First-principles data

[CCSD(T)//ωB97X-D3(BJ)] gas-phase ion-pair formation e⁻ + TiCl2(NEtMe) → TiCl(NEtMe)⁺ + Cl⁻ + e⁻ (remark: not checked against measurements): minimum energy thermochemically required for the reaction at 0 K = 7.71 eV
[B2GP-PLYP-D3(BJ)//ωB97X-D3(BJ)] gas-phase dissociative ionization e⁻ + Ir(NMe2)2 → Ir(NMe2) + NMe2⁺ (rearranged) + 2 e⁻ (remark: not checked against measurements): minimum energy thermochemically required for the reaction at 0 K = 9.26 eV
[ωB97M-V//ωB97X-D3(BJ)] gas-phase ion-pair formation e⁻ + As(iPr)3 → As(iPr)2⁻ + iPr⁺ + e⁻ (remark: not checked against measurements): minimum energy thermochemically required for the reaction at 0 K = 8.75 eV
[CCSD(T)//ωB97X-D3(BJ)] gas-phase ion-pair formation e⁻ + AsMe2(OiPr) → AsMe(OiPr)⁺ + CH3⁻ + e⁻ (remark: not checked against measurements): minimum energy thermochemically required for the reaction at 0 K = 9.77 eV
[PBE0-D3(BJ)//ωB97X-D3(BJ)] gas-phase e⁻ + CoCl2(OC4H8) → CoCl(OC4H8) + Cl⁺ + 2 e⁻, thf: tetrahydrofuran (remark: not checked against measurements): minimum energy thermochemically required for the reaction at 0 K = 16.87 eV
[ωB97M-V//ωB97X-D3(BJ)] gas-phase ion-pair formation e⁻ + Ni(OH)(dmap) → Ni(dmap)⁺ + OH⁻ + e⁻, dmap: 1-dimethylamino-2-propoxo (remark: not checked against measurements): minimum energy thermochemically required for the reaction at 0 K = 8.86 eV
[CCSD(T)//ωB97X-D3(BJ)] TiF3(NH3)⁺ formation from gas-phase TiF4(NH3) (e⁻ + TiF4(NH3) → TiF3(NH3)⁺ + F + 2e⁻) (remark: not checked against measurements): minimum energy thermochemically required for the reaction at 0 K = 12.70 eV
[B2GP-PLYP-D3(BJ)//ωB97X-D3(BJ)] gas-phase dissociative electron attachment e⁻ + PMe2(NiPr2) → PMe(NiPr2) + CH3⁻ (remark: not checked against measurements): minimum energy thermochemically required for the reaction at 0 K = 2.96 eV
[r2SCAN-D4//ωB97X-D3(BJ)] gas-phase dissociative ionization e⁻ + CoCp(chd) → Co(chd)⁺ + Cp + 2 e⁻, chd: 1,3-cyclohexadiene (remark: not checked against measurements): minimum energy thermochemically required for the reaction at 0 K = 10.54 eV
[r2SCAN-D4//ωB97X-D3(BJ)] the gas-phase dissociative electron attachment e⁻ + NbCl5(OMe2) → NbCl4(OMe2) + Cl⁻ (remark: not checked against measurements): minimum energy thermochemically required for the reaction at 0 K = -0.48 eV
[r2SCAN-D4//ωB97X-D3(BJ)] gas-phase dissociative ionization e⁻ + La(NH2)(NEtMe)2 → La(NEtMe)2⁺ (rearranged) + NH2 + 2 e⁻ (remark: not checked against measurements): minimum energy thermochemically required for the reaction at 0 K = 8.27 eV
[PBE0-D3(BJ)//ωB97X-D3(BJ)] the gas-phase dissociative electron attachment e⁻ + WCl5(NiPr2) → WCl4(NiPr2)⁻ + Cl (remark: not checked against measurements): minimum energy thermochemically required for the reaction at 0 K = -0.71 eV
[PBE0-D3(BJ)//ωB97X-D3(BJ)] the gas-phase dissociative electron attachment e⁻ + AsCl2(NiPr2) → AsCl2⁻ + NiPr2 (remark: not checked against measurements; a ground state's spin is unsure): minimum energy thermochemically required for the reaction at 0 K = 0.78 eV
[PBE0-D3(BJ)//ωB97X-D3(BJ)] gas-phase ion-pair formation e⁻ + FeCp(SiH3)(CO)2 → Fe(SiH3)(CO)2⁺ (rearranged) + Cp⁻ + e⁻ (remark: not checked against measurements; the double hybrid and the other functionals disagree): minimum energy thermochemically required for the reaction at 0 K = 9.50 eV
[r2SCAN-D4//ωB97X-D3(BJ)] gas-phase ion-pair formation e⁻ + Hf(OMe)4(PMe3) → Hf(OMe)3(PMe3)⁺ + OCH3⁻ + e⁻ (remark: not checked against measurements): minimum energy thermochemically required for the reaction at 0 K = 7.31 eV
[B2GP-PLYP-D3(BJ)//ωB97X-D3(BJ)] gas-phase dissociative electron attachment e⁻ + SbH(NEtMe)2 → Sb(NEtMe)2 + H⁻ (remark: not checked against measurements): minimum energy thermochemically required for the reaction at 0 K = 2.12 eV